Zr2N2Se (space group P-3m1) was studied in r2SCAN meta-GGA, where its enthalpy of formation equals -1.88 eV atom⁻¹.